DFT results

DFT (r2SCAN) gives near-interface H interstitial in SiO2/Si(110) (depth 0.2 Å in Si (interface 1), bonded to 1 Si in charge state +1 and to 1 Si in charge state -1) (remark: one site in one model; shallow levels aren't counted; its depth differs with its charge) a thermodynamically stable charge state with the Fermi level at the Si valence band maximum of 1 e and a stable defect charge at the n-type limit of the Si gap (EF = E_CBM) of -1 e.